Crystal	Symmetry	Theory	Calculated band gap [eV]
CsMoO2(NO3)3	C2	HSE06 hybrid DFT	4.42